Q: What does r2SCAN meta-GGA give for ScAl3AsS3 [Immm] (remark: doubtful: the cell and its end members may not have kept one structure)?
A: The E_mix (ref. Sc4AsS3 and Al4AsS3, both I4/mmm) is 91.80 meV per atom.